Simulation summary

Q: What does r2SCAN+rVV10 give for Pca2₁ ZrO2 with 3.12% Be on cation sites, compensated by vacancies on 1.56% of O sites ((111)-oriented film at -2% biaxial strain, single Zr31BeO63 special quasirandom structure)?
A: The mean Born dynamical charge of Be is 2.01 e, the mean Born dynamical charge of Zr is 5.36 e and the mean Born dynamical charge of O is -2.67 e.